TiCoCu₂ (P4mm, #99), +0.5% (001) biaxial strain
functional: LDA
density of states at the Fermi level: 0.468 states/eV per atom
Fermi velocity averaged over the Fermi surface: 3.447 10⁵ m/s

SnPtSe₄, nanosheet, uniaxial strain of -1.2% in the sheet plane, transverse to the shortest primitive vector
functional: r²SCAN
E_vac − E_VBM: 5.83 eV

TiNbRh4Al2 (Pmm2)
functional: r2SCAN+rVV10
remark: doubtful: it includes the strain energy of another functional's geometry
ΔH_f: -0.67 eV atom⁻¹

CaCuO₂ (P4/mmm, #123)
functional: AM05
calculated energy gap: 0.00 eV
lab value: band gap = 1.5 eV

Cu3Al3N2F6 (P-4m2)
functional: PBE
lattice constant a: 3.950 angstrom
lattice parameter c: 9.743 angstrom
density ρ: 4.519 g cm⁻³
mean NN distance: 1.962 angstrom
min. Cu–1NN distance: 2.122 angstrom
maximum first-shell bond length around copper: 2.179 angstrom

ordered AlP₀.₅As₀.₅ (R3m, #160), +3% (0001) biaxial strain
functional: MACE-MPA-0 (machine-learned potential)
energy difference ΔE with respect to the unstrained lattice: 21.12 meV per atom
mean in-plane stress (negative in compression): 4.966 GPa

ordered ZrSi₀.₅Ge₀.₅O₄ (Pmmm, #47), -1.5% (010) biaxial strain
functional: PBEsol
hole eff. mass (directional harmonic avg.): 2.322 m₀
energy difference ΔE with respect to the unstrained lattice: 9.380 meV per atom
mean in-plane stress (negative in compression): -9.363 GPa

face-centered cubic Co
functional: LDA
magnetic moment: 1.57 μB per atom
lab value: saturation moment per atom = 1.7 μB (close-packed cubic)